First-principles data

r2SCAN meta-GGA run on CdZn3Se4 (Pm), on the lattice of MgZn3Se4 (remark: without LO-TO splitting) finished: highest zone-center phonon = 233 cm-1
GW (G0W0 from LDA) run on fluorite-type SrCl2 (Fm-3m), -2.4% biaxial strain in the (111) plane finished: calculated band gap = 7.62 eV [expt.: unstrained SrCl2 (Fm-3m): band gap 7.5 eV]